## polar Pca2_1 Hf$_{0.5}$Zr$_{0.5}$O$_2$(001) slab between the (110) faces of two molybdenum electrodes shorted together, 8 cation planes thick, ordered alloy, bcc Mo strained to fit the film, abrupt single-domain model, polarization counted from cubic fluorite, with 1 O added for each outermost cation at its top interface
LDA on r²SCAN+rVV10 geometries results
remark: not checked against measurements; such voltages were far off in lab checks, mostly with the wrong sign
top-minus-bottom electron barrier asymmetry at D = 0, expressed as a voltage: 0.25 V

## polar Pca2_1 Hf$_{0.5}$Zr$_{0.5}$O$_2$(001) slab between the (110) faces of two tungsten electrodes shorted together, 8 cation planes thick, ordered alloy, bcc W strained to fit the film, abrupt single-domain model, polarization counted from cubic fluorite, with 1/2 O removed and 1/2 N added for each outermost cation at its top interface
RPBE on r²SCAN+rVV10 geometries results
remark: not checked against measurements; such voltages were far off in lab checks, mostly with the wrong sign
top-minus-bottom electron barrier asymmetry at D = 0, expressed as a voltage: -0.24 V